Task: estimate the GGA-PBEsol result for a (110)-oriented surface of tetragonal Pb5SSe4 (space group I4/mmm) (6.1 Å thin film).
Answer: ionization energy 4.40 eV